Calculated properties

Cr1 N5 Nb2 Ta2 (C2/m, #12) by PBEsol → net spin moment 0.25 μ_B/atom
Ag1 Co1 F4 Li1 (P2, #3) by PBE+U → net spin moment 0.21 μ_B/atom
Fe1 Te1, 2D form, in the unit cell of FeSe by r2SCAN → net spin moment 1.26 μ_B/atom
fcc Fe (Fm$\bar{3}$m, #225) by r2SCAN (remark: not the ground state) → net spin moment 2.72 μ_B/atom; vs measured: Fe (fcc, Fm-3m): saturation moment per atom = 2.5 μB (film, metastable fcc, epitaxial, high-spin, lattice constant 3.65 A)
Co2CuAl (P3m1) by RPBE → net spin moment 0.75 μ_B/atom
Mo1 S4 V1 (P$\bar{6}$m2, #187) by r2SCAN+rVV10 → net spin moment 0.16 μ_B/atom
Ni by PW91 → net spin moment 0.61 μ_B/atom; vs measured: saturation moment per atom = 0.6 μB (fcc)
Fe2Co2PtNi (Amm2), +2% biaxial strain in the (001) plane by vdW-DF → net spin moment 1.67 μ_B/atom
FeNiHf2O6 (R3), +3% biaxial strain in the (0001) plane by PBEsol → net spin moment 0.60 μ_B/atom
Ge1 Mn1 O3 (R$\bar{3}$, #148), in the unit cell of GeTiO$_3$ by HSE06 → net spin moment 0.60 μ_B/atom
As4 K1 Mn4 Rb1 (Cmmm, #65) by PBE → net spin moment 0.00 μ_B/atom
Au2 Co7 Sn3 (P3m1, #156) by WC → net spin moment 0.72 μ_B/atom
EuCo6Si6 (Immm) by PBE+U → net spin moment 0.50 μ_B/atom
S6 Se1 Sn2 Ta1 Te1 V1 (P3m1, #156) by r2SCAN → net spin moment 0.10 μ_B/atom
Cu1 Fe1 Se2 (P3m1, #156), (0001) biaxial strain, ε = +1.5% by MS2 → net spin moment 1.03 μ_B/atom
Cl8 Co1 Li6 (Fm$\bar{3}$m, #225) by PBE → net spin moment 0.20 μ_B/atom